Simulation summary

Within r2SCAN+U, LiCo2CrO4 (space group Cmmm) is found to have a density of 5.37 g/cm³ and an energy above competing phases of 8 meV/atom.
Tc2Rh3 (space group R-3m) was studied in DFT-r2SCAN, where its density equals 12.04 g/cm³, its energy above competing phases equals 99 meV/atom, its cohesive energy equals 5.86 eV/atom and its states at Fermi level equals 1.27 per eV per atom.
barium tellurite (space group R3m) was studied in r2SCAN+rVV10, where its density equals 6.12 g/cm³, its energy above competing phases equals 97 meV/atom and its cohesive energy equals 4.71 eV/atom.
Within r2SCAN+D3, 1T-tantalum carbosulfide is found to have a density of 9.15 g/cm³, an energy above competing phases of -35 meV/atom and a states at Fermi level of 0.26 per eV per atom.
As measured, SrSO4 (Pnma) has a density of 3.96 g/cm³ (celestine). celestine (strontium sulfate) (space group Pnma) was studied in DFT-r2SCAN, where its density equals 3.96 g/cm³, its energy above competing phases equals -324 meV/atom and its cohesive energy equals 5.11 eV/atom.
BiSiTe3 (space group R-3) was studied in r2SCAN+D4, where its density equals 6.05 g/cm³ and its energy above competing phases equals -52 meV/atom.
NaSc4Se5 (space group R3m) was studied in r2SCAN+rVV10, where its density equals 4.67 g/cm³, its energy above competing phases equals 26 meV/atom, its cohesive energy equals 4.98 eV/atom and its states at Fermi level equals 0.52 per eV per atom.
V2OBr4 (space group C2/m) was studied in r2SCAN+rVV10, where its density equals 4.47 g/cm³, its energy above competing phases equals -26 meV/atom and its cohesive energy equals 4.22 eV/atom.
LuAgBi2 (space group P4/nmm) was studied in DFT-r2SCAN, where its density equals 11.33 g/cm³, its energy above competing phases equals 94 meV/atom, its cohesive energy equals 3.30 eV/atom and its states at Fermi level equals 0.33 per eV per atom.
Within DFT-r2SCAN, Y2TeSe3 (space group Imm2) is found to have a density of 5.69 g/cm³, an energy above competing phases of 109 meV/atom, a cohesive energy of 4.74 eV/atom and a states at Fermi level of 0.24 per eV per atom.
Within DFT-r2SCAN, Zr6FeBi2 (space group P-62m) is found to have a density of 8.44 g/cm³, an energy above competing phases of -18 meV/atom, a cohesive energy of 5.16 eV/atom and a states at Fermi level of 0.62 per eV per atom.
Experiment gives ZnP2 (P43212) a density of 3.51 g/cm³ (tetragonal). tetragonal zinc diphosphide was studied in DFT-r2SCAN, where its density equals 3.59 g/cm³, its energy above competing phases equals -122 meV/atom and its cohesive energy equals 3.08 eV/atom.
Cs2Nb3ReO12 (space group R3) was studied in DFT-r2SCAN, where its density equals 5.33 g/cm³, its energy above competing phases equals 16 meV/atom and its cohesive energy equals 6.04 eV/atom.
Within DFT-PBEsol, Na3LiBe2F8 (space group C2/c) is found to have a density of 2.71 g/cm³.
Ge2ICl3 (space group P21/m) was studied in r2SCAN+rVV10, where its density equals 3.70 g/cm³, its energy above competing phases equals 37 meV/atom and its cohesive energy equals 3.01 eV/atom.
Within DFT-r2SCAN, AlPN2 (space group P-1) is found to have a density of 2.48 g/cm³, an energy above competing phases of 178 meV/atom and a cohesive energy of 4.94 eV/atom.
CuScS2 (space group P3m1) was studied in DFT-r2SCAN, where its density equals 3.96 g/cm³, its energy above competing phases equals -30 meV/atom and its cohesive energy equals 4.95 eV/atom.
Within DFT-r2SCAN, Ti2NbB2 (space group P4/mbm) is found to have a density of 5.80 g/cm³, an energy above competing phases of 118 meV/atom, a cohesive energy of 6.24 eV/atom and a states at Fermi level of 0.73 per eV per atom.
Nb4ZnC3 (space group R-3m) was studied in DFT-r2SCAN, where its density equals 7.62 g/cm³, its cohesive energy equals 6.81 eV/atom and its states at Fermi level equals 0.294 per eV per atom.
arsenic dioxide (space group Pnma) was studied in DFT-r2SCAN, where its density equals 4.24 g/cm³, its energy above competing phases equals -6 meV/atom and its cohesive energy equals 4.09 eV/atom.
As measured, BaB4O7 (monoclinic, P21/c) has a density of 3.57 g/cm³ (single crystal). BaB4O7 (space group R-3) was studied in r2SCAN+rVV10, where its density equals 3.51 g/cm³, its energy above competing phases equals 142 meV/atom and its cohesive energy equals 6.67 eV/atom.
Within DFT-r2SCAN, Lu7Pd3 (space group P6_3mc) (no spin) is found to have a density of 10.37 g/cm³, a cohesive energy of 4.82 eV/atom and a states at Fermi level of 1.554 per eV per atom.
TlSeCl (space group P1) was studied in r2SCAN+rVV10, where its density equals 6.09 g/cm³ and its cohesive energy equals 2.90 eV/atom.
Li2Hg2AlP3 (space group Imm2) was studied in DFT-r2SCAN, where its density equals 5.76 g/cm³ and its cohesive energy equals 2.65 eV/atom.
SmCo2O2 (space group C2/m) was studied in DFT-r2SCAN, where its density equals 8.11 g/cm³, its energy above competing phases equals 626 meV/atom and its states at Fermi level equals 0.33 per eV per atom.
Within r2SCAN+rVV10, Hf2TiGeO8 (space group I-4) is found to have a density of 8.06 g/cm³, an energy above competing phases of -2 meV/atom and a cohesive energy of 7.03 eV/atom.
AgIrO3 (space group Cmcm) was studied in DFT-r2SCAN, where its density equals 9.80 g/cm³, its energy above competing phases equals 90 meV/atom, its cohesive energy equals 4.25 eV/atom and its states at Fermi level equals 0.47 per eV per atom.
Experiment gives ThGeTe (tetragonal) a density of 8.97 g/cm³ (powder, X-ray density). Within r2SCAN+rVV10, ThGeTe (space group Imm2) is found to have a density of 8.82 g/cm³, a cohesive energy of 5.46 eV/atom and a states at Fermi level of 0.065 per eV per atom.
Within r2SCAN+rVV10, ThBeSi (space group P4/nmm) is found to have a density of 7.95 g/cm³, an energy above competing phases of 309 meV/atom, a cohesive energy of 5.40 eV/atom and a states at Fermi level of 0.54 per eV per atom.
TaTcFeRu (space group F-43m) was studied in DFT-r2SCAN, where its density equals 12.38 g/cm³, its cohesive energy equals 6.50 eV/atom and its states at Fermi level equals 0.795 per eV per atom.
In experiments on ScPO4 (I41/amd), the density is 3.71 g/cm³ (pretulite, calculated from X-ray cell). Within DFT-r2SCAN, zircon-type scandium phosphate (space group I4_1/amd) is found to have a density of 3.69 g/cm³, an energy above competing phases of -152 meV/atom and a cohesive energy of 6.29 eV/atom.
Within DFT-r2SCAN, ordered Rb0.5Li0.5CdBi (space group P-3m1) is found to have a density of 6.46 g/cm³, an energy above competing phases of 2 meV/atom, a cohesive energy of 1.89 eV/atom and a states at Fermi level of 0.06 per eV per atom.